Calculated properties

crystal & space group & case & method & remark & result \\
\hline
Sb3Se4 & R-3m & neutral Se vacancy (6-fold site), 49-atom cell & TM & - & average DOS within approximately ±0.4 eV of the Fermi level 0.250 states/eV per atom \\
TbRuGa3 & Pm-3m & Ag substituting for Ru, 1 in 6 & optPBE-vdW & - & average DOS within approximately ±0.4 eV of the Fermi level 1.050 states/eV per atom; DOS spin polarization near E_F -62.74 %; maximum local spin moment 5.693 μ_B \\
Ti5Ru4Cu & P4/m & neutral N interstitial, 30-atom cell & DFT-r2SCAN & - & average DOS within approximately ±0.4 eV of the Fermi level 0.517 states/eV per atom \\
Fe₄CoNi₁₅ & P4/mmm & manganese-for-iron substitution (site 2 of 2), 25% Mn doping & MS-B86bl & - & average DOS within approximately ±0.4 eV of the Fermi level 0.696 states/eV per atom; DOS spin polarization near E_F -55.60 %; cell spin magnetic moment 25.36 μ_B; maximum local spin moment 3.587 μ_B \\
VCrPd₆ & P4/mmm & - & MVS & - & average DOS within approximately ±0.4 eV of the Fermi level 1.060 states/eV per atom; DOS spin polarization near E_F 53.50 %; maximum local spin moment 3.582 μ_B \\
Ca₂PtSi & R3m & neutral vacant silicon site, 28-atom host supercell & DFT-PBEsol & - & average DOS within approximately ±0.4 eV of the Fermi level 0.668 states/eV per atom \\
L12 Ni₃Sn & - & silver-for-tin substitution, 1-in-8 replacement & SCAN & - & average DOS within approximately ±0.4 eV of the Fermi level 0.985 states/eV per atom \\
In₆N₂P₃Sb & Pm & tellurium-for-phosphorus substitution (site 2 of 3), 1-in-6 replacement & DFT-PBEsol & - & average DOS within approximately ±0.4 eV of the Fermi level 0.175 states/eV per atom \\
SrIrIn₄ & Pmma & - & DFT-PBEsol & - & average DOS within approximately ±0.4 eV of the Fermi level 0.292 states/eV per atom \\
L12 PdCu₃ & Pm3̄m & - & WC & - & average DOS within approximately ±0.4 eV of the Fermi level 0.382 states/eV per atom \\
Pd2O3 & Cmmm & neutral Pd interstitial, 30-atom cell & optB88-vdW & doubtful: the cells may differ in a second way, such as a distortion that only some of them made, so their differences needn't come from the stated change & average DOS within approximately ±0.4 eV of the Fermi level 0.396 states/eV per atom \\
L12 TiPd₃ & - & - & DFT-PBEsol & - & average DOS within approximately ±0.4 eV of the Fermi level 0.843 states/eV per atom \\